DFT results

amorphous SiO$_2$ with a methylated surface, used as a model of SiOCH, having 2.8 Si-CH$_3$ and 1.4 OH per square nanometer, reaction O-H* + MoCp2H2 → O-MoH(C5H5)2* + H2 (MoCp2H2 = bis(cyclopentadienyl)dihydridomolybdenum), simulation cell cross-section 1.45 nm² by optB88-vdW//r²SCAN+rVV10 (remark: r2SCAN+rVV10 missed its lab check on barriers; one patch of a glass that a learned potential made; the slab may have a lower form) -> energy barrier with respect to the adsorbed state 1.75 eV, energy of the transition state with respect to the separated reactants 0.70 eV